Simulation summary

La3 O10 Os2 (C2/m) was studied in DFT (r2SCAN), where its gap slope with pressure equals -5.2 meV/GPa, its calculated gap slope with log volume equals 0.65 eV, its calculated least direct gap slope with log volume equals 0.21 eV, its log moment slope with log volume equals 3.24 and its hydrostatic bulk modulus equals 126 GPa.